Computed values

- Rb2Sc2As2S [I4/mmm]: PET-MAD-S 1.6 (machine-learned potential) elastic constant C44 9.46 GPa, Poisson's ratio (Hill average) 0.216, longitudinal speed of sound in a polycrystal 3.975 km/s, transverse speed of sound in a polycrystal 2.393 km/s, elastic Debye temperature 255.6 K
- LiZn2GaO4 [I-42m]: MACE-MPA-0 (machine-learned potential) elastic constant C44 77.35 GPa, Poisson's ratio (Hill average) 0.311, longitudinal speed of sound in a polycrystal 6.027 km/s, transverse speed of sound in a polycrystal 3.157 km/s, elastic Debye temperature 461.2 K
- Mn₂FeSi [P4/mmm]: MACE-MPA-0 (machine-learned potential) elastic constant C44 134.2 GPa, Poisson's ratio (Hill average) 0.287, longitudinal speed of sound in a polycrystal 5.617 km/s, transverse speed of sound in a polycrystal 3.072 km/s, elastic Debye temperature 454.2 K
- Fe₂Pt₂PdNi [P4mm]: PET-OMat-S (machine-learned potential) elastic constant C44 146.5 GPa, Poisson's ratio (Hill average) 0.243, longitudinal speed of sound in a polycrystal 4.944 km/s, transverse speed of sound in a polycrystal 2.882 km/s, elastic Debye temperature 404.6 K
- Fe₇Pb [I4/mmm]: EAM (force field) elastic constant C44 72.93 GPa, Poisson's ratio (Hill average) 0.336, longitudinal speed of sound in a polycrystal 4.835 km/s, transverse speed of sound in a polycrystal 2.402 km/s, elastic Debye temperature 334.9 K
- SrMgCdSi₂ [P4₂/mmc]: PET-OMat-S (machine-learned potential) elastic constant C44 32.01 GPa, Poisson's ratio (Hill average) 0.257, longitudinal speed of sound in a polycrystal 4.732 km/s, transverse speed of sound in a polycrystal 2.708 km/s, elastic Debye temperature 316.3 K
- MnSe [P63/mmc]: r2SCAN (remark: not the ground state; doubtful: it relaxed to a cell whose proportions differ from the given one's by over 8%) elastic constant C44 23.90 GPa, largest spin moment on one atom 4.498 μB, Poisson's ratio (Hill average) 0.321, longitudinal speed of sound in a polycrystal 4.585 km/s, transverse speed of sound in a polycrystal 2.354 km/s, elastic Debye temperature 285.9 K [experiment: MnSe (cubic, Fm-3m): Debye temperature = 360 K]
- mercuric sulfide [R3m]: PET-OMat-S (machine-learned potential) elastic constant C44 14.01 GPa, Poisson's ratio (Hill average) 0.350, longitudinal speed of sound in a polycrystal 3.137 km/s, transverse speed of sound in a polycrystal 1.507 km/s, elastic Debye temperature 168.2 K [experiment: HgS (cinnabar, P3121): longitudinal speed of sound = 2.4 km/s, transverse speed of sound = 1.27 km/s; HgS (phase not stated): Debye temperature = 152 K (calorimetric, extrapolated to 0 K)]
- TaIrGe [P-42m]: PET-OMat-S (machine-learned potential) elastic constant C44 61.65 GPa, Poisson's ratio (Hill average) 0.346, longitudinal speed of sound in a polycrystal 4.375 km/s, transverse speed of sound in a polycrystal 2.121 km/s, elastic Debye temperature 267.5 K
- PtIn2 [I4/mcm]: MACE-MPA-0 (machine-learned potential) elastic constant C44 23.08 GPa, Poisson's ratio (Hill average) 0.337, longitudinal speed of sound in a polycrystal 3.400 km/s, transverse speed of sound in a polycrystal 1.686 km/s, elastic Debye temperature 204.2 K
- Ge₂SnSSe₂ [P-3m1]: PET-MAD-S 1.6 (machine-learned potential) elastic constant C44 49.86 GPa, Poisson's ratio (Hill average) 0.253, longitudinal speed of sound in a polycrystal 4.338 km/s, transverse speed of sound in a polycrystal 2.494 km/s, elastic Debye temperature 289.3 K
- Sc₆Sn₂As [P-62m]: PET-MAD-S 1.6 (machine-learned potential) elastic constant C44 53.31 GPa, Poisson's ratio (Hill average) 0.265, longitudinal speed of sound in a polycrystal 5.096 km/s, transverse speed of sound in a polycrystal 2.883 km/s, elastic Debye temperature 339.2 K
- YSc₂GaC [P4/mmm]: MACE-MPA-0 (machine-learned potential) elastic constant C44 63.87 GPa, Poisson's ratio (Hill average) 0.190, longitudinal speed of sound in a polycrystal 6.549 km/s, transverse speed of sound in a polycrystal 4.051 km/s, elastic Debye temperature 494.2 K
- SrZrSb [I4/mmm]: SevenNet-l3i5 (machine-learned potential) elastic constant C44 20.89 GPa, Poisson's ratio (Hill average) 0.281, longitudinal speed of sound in a polycrystal 3.528 km/s, transverse speed of sound in a polycrystal 1.948 km/s, elastic Debye temperature 208.9 K
- Ti₂N₂Se [P6₃/mmc]: SevenNet-l3i5 (machine-learned potential) elastic constant C44 33.31 GPa, Poisson's ratio (Hill average) 0.393, longitudinal speed of sound in a polycrystal 6.192 km/s, transverse speed of sound in a polycrystal 2.605 km/s, elastic Debye temperature 372.8 K
- HfTa₂CrC₃ [R3m]: PET-OMat-S (machine-learned potential) elastic constant C44 84.85 GPa, Poisson's ratio (Hill average) 0.265, longitudinal speed of sound in a polycrystal 5.369 km/s, transverse speed of sound in a polycrystal 3.037 km/s, elastic Debye temperature 438.2 K
- Cd₂HgS₂Te [I-4m2]: Stillinger-Weber (force field) elastic constant C44 31.57 GPa, Poisson's ratio (Hill average) 0.299, longitudinal speed of sound in a polycrystal 3.789 km/s, transverse speed of sound in a polycrystal 2.029 km/s, elastic Debye temperature 222.9 K
- Hg₃S₂Te [P6₃mc]: Stillinger-Weber (force field) elastic constant C44 17.67 GPa, Poisson's ratio (Hill average) 0.357, longitudinal speed of sound in a polycrystal 3.154 km/s, transverse speed of sound in a polycrystal 1.485 km/s, elastic Debye temperature 164.7 K
- FeCoAl [I4mm]: r2SCAN (remark: doubtful) elastic constant C44 124.3 GPa, orbital moment of the most magnetic element 0.055 μB, Poisson's ratio (Hill average) 0.249, longitudinal speed of sound in a polycrystal 6.432 km/s, transverse speed of sound in a polycrystal 3.718 km/s, elastic Debye temperature 536.4 K
- Sn₄SO₇ [R3]: MACE-MPA-0 (machine-learned potential) elastic constant C44 71.23 GPa, Poisson's ratio (Hill average) 0.327, longitudinal speed of sound in a polycrystal 5.718 km/s, transverse speed of sound in a polycrystal 2.899 km/s, elastic Debye temperature 416.8 K
- Hf₄MoGa [P4/mcc]: MACE-MPA-0 (machine-learned potential) elastic constant C44 57.74 GPa, Poisson's ratio (Hill average) 0.376, longitudinal speed of sound in a polycrystal 3.921 km/s, transverse speed of sound in a polycrystal 1.746 km/s, elastic Debye temperature 215.5 K
- Pt₂Zn₄AlSi [P-6m2]: PET-OMAD-S (machine-learned potential) elastic constant C44 30.38 GPa, Poisson's ratio (Hill average) 0.343, longitudinal speed of sound in a polycrystal 4.474 km/s, transverse speed of sound in a polycrystal 2.187 km/s, elastic Debye temperature 296.0 K
- Ti₂VPd₁₂ [I4/m]: SevenNet-0 (machine-learned potential) elastic constant C44 68.66 GPa, Poisson's ratio (Hill average) 0.417, longitudinal speed of sound in a polycrystal 4.552 km/s, transverse speed of sound in a polycrystal 1.715 km/s, elastic Debye temperature 234.1 K
- stillwellite-type lead borophosphate: MACE-MPA-0 (machine-learned potential) elastic constant C44 37.67 GPa, Poisson's ratio (Hill average) 0.296, longitudinal speed of sound in a polycrystal 5.060 km/s, transverse speed of sound in a polycrystal 2.721 km/s, elastic Debye temperature 391.0 K